DFT results

We ran HSE06 hybrid DFT on a (001) film of LaZn2In (about 8 Å thick (on the ordered crystal's own axes), with Al for the outermost In) and found that its calculated band gap is 0.00 eV.
We ran GGA-PBEsol on the (001) surface of LaCrS3 [Pnma] (13.0 Å film) (remark: doubtful: the gap is so narrow that the bands may be crossed or inverted) and found that its calculated band gap is 0.11 eV.